First-principles data

1. GaHg2AgSe4 (space group I-42m): HSE06 hybrid DFT computed smallest valence-to-conduction band separation at the same k-point 0.60 eV
2. Co2UEr2 (space group C2/m): r2SCAN meta-GGA modulus of rigidity 40 GPa, modulus of elasticity 104 GPa